## silver(I) chloride in R3m, No. 160, (11-20) surface plane, film thickness 8.4 Å
HSE06 hybrid DFT results
E_vac − E_CBM: 4.48 eV
expt.: AgCl (Fm-3m): electron affinity = 3 eV

## LaSbP2 in Cm
SevenNet-0 (machine-learned potential) results
lowest optical-branch frequency at the BZ center (negative for an imaginary mode): 50.77 cm⁻¹

## Ag2Te2Se in C2/m, No. 12, (100) surface plane, film thickness 3.5 Å
PET-OMat-S (machine-learned potential) results
surface energy: 0.20 J/m²

## magnesium sesquicarbide in C2/m, No. 12, (100) surface plane, film thickness 14.0 Å
HSE06 hybrid DFT results
E_vac − E_CBM: 2.85 eV